compound; system; functional; shortest distance from the molecule's Ru to an inhibitor's H [Å]; z(Ru, precursor) − z(top heavy atom, undisturbed layer) [Å]; Bader charge of the adsorbate [e]
bare Ru(0001); "bis(ethylcyclopentadienyl)ruthenium adsorbed on a full inhibitor layer of 1-hexene (bound by BuCHCH2 → C6H11* + ½ H2; 4.4 per nm²), 1.57 nm² cell"; r²SCAN+rVV10; 3.05; 0.6; 0.03
clean Cu(111); "(2,4-dimethylpentadienyl)(ethylcyclopentadienyl)ruthenium adsorbed on a full inhibitor layer of butanethiol (bound by BuSH → C4H9S* + ½ H2; 6.1 per nm²), 1.48 nm² periodic slab model"; r²SCAN+rVV10; 3.11; 4.0; 0.01